DFT results

According to r²SCANh, double perovskite LiLa$_2$NbO$_6$ has a computed band gap of 4.90 eV. According to optB88-vdW, rhombohedral AgSn$_3$ (R$\bar{3}$m, rhombohedral) has a computed band gap of 0.00 eV. According to r²SCAN+D4, orthorhombic selenium(IV) oxide (Pmc2$_1$, orthorhombic) (+1% uniaxial strain along [010]) has a computed band gap of 4.16 eV. At the r²SCAN level, monoclinic Ta$_2$NbRu$_6$Pt$_3$ (C2/m, monoclinic) (at 4 GPa) shows a computed band gap of 0.00 eV. At the SOGGA11-X level, WO2 (R3m) shows a computed band gap of 3.14 eV. According to r²SCAN+D3(BJ), orthorhombic CsRbNa$_2$Ti$_2$O$_6$ (Amm2, orthorhombic) (+3.6% uniaxial strain along [100]) has a computed band gap of 3.96 eV. At the LDA level, tetragonal Cu$_5$AgSi (P4/mmm, tetragonal) shows a computed band gap of 0.00 eV. According to MS1, cubic Mg$_6$SnO$_8$ (Fm$\bar{3}$m, cubic) has a computed band gap of 4.34 eV. At the revTPSS level, YZr3N4 (Cmmm) shows a computed band gap of 0.00 eV. According to GGA-PBEsol, monoclinic La$_3$YIn$_4$S$_{12}$ (Pm, monoclinic) has a computed band gap of 1.54 eV. At the GGA-PBEsol level, trigonal RbCdYBr$_6$ (P312, trigonal) shows a computed band gap of 3.31 eV. According to WC, hexagonal MgAgZn (P$\bar{6}$m2, hexagonal) has a computed band gap of 0.00 eV. According to HISS, monoclinic Ba$_4$Pt (P2/m, monoclinic) has a computed band gap of 0.00 eV. At the TM level, chalcopyrite-type ZGP shows a computed band gap of 1.19 eV. Experiment gives ZnGeP2 (I-42d) a band gap of 2.2 eV (chalcopyrite, 298 K). According to HSEsol, monoclinic Ta$_3$Mo$_5$ (C2, monoclinic) has a computed band gap of 0.00 eV. At the r²SCAN level, monoclinic MnCr$_3$Al$_2$B$_4$ (Cm, monoclinic) shows a computed band gap of 0.00 eV. According to LDA, SrRh2SiAs (I4mm) has a computed band gap of 0.00 eV. According to HISS, tetragonal AgMg$_2$InO$_4$ (I$\bar{4}$2m, tetragonal) has a computed band gap of 2.84 eV. At the HSE06 level, beta-silicon nitride (P6$_3$/m, hexagonal) (+0.5% biaxial strain in the (0001) plane) shows a computed band gap of 5.87 eV. When unstrained Si3N4 (amorphous) is measured, the band gap is 5.0 eV (approximate value). According to HSE06, cubic HfV$_3$C$_4$ (Pm$\bar{3}$m, cubic) has a computed band gap of 0.00 eV. At the HSE06 level, AgHg2InSe4 (I-42m) shows a computed band gap of 0.38 eV. At the HSE06 level, tetragonal magnesium selenide (P4$_2$/mnm, tetragonal) (+1.6% biaxial strain in the (100) plane) shows a computed band gap of 3.52 eV. When unstrained MgSe (zinc blende, F-43m) is measured, the band gap is 4.05 eV (300 K). At the HSE06 level, D03 Fe3Ga (Fm-3m) shows a computed band gap of 0.00 eV. At the HSE06 level, orthorhombic MoPt (Pmma, orthorhombic) (+1% uniaxial strain along [001]) shows a computed band gap of 0.00 eV. At the HISS level, hexagonal Ni$_6$Ge$_2$Si (P$\bar{6}$2m, hexagonal) shows a computed band gap of 0.00 eV. At the GGA-PBEsol level, triclinic Ba$_2$Ga$_2$TaNbO$_{10}$ (P$\bar{1}$, triclinic) shows a computed band gap of 3.18 eV. At the HSEsol level, NbRuRhCu (Pmmm) (on the lattice of NbRuNiCu) shows a computed band gap of 0.00 eV. At the r²SCAN+D3(BJ) level, rhombohedral BiInSb$_2$S$_6$ (R3m, rhombohedral) shows a computed band gap of 0.89 eV. At the B3LYP level, Mg2SnGeN4 (I-4) shows a computed band gap of 3.28 eV. At the GGA-PBEsol level, InGa3As2Sb2 (Amm2) (at 6 GPa) shows a computed band gap of 0.00 eV. According to HSE06, hexagonal Cd$_3$S$_2$Se (P6$_3$mc, hexagonal) has a computed band gap of 1.76 eV. At the HSE06 level, monoclinic Ba$_6$Se$_3$TeS$_2$ (C2/m, monoclinic) (-2% biaxial strain in the (001) plane) shows a computed band gap of 2.57 eV.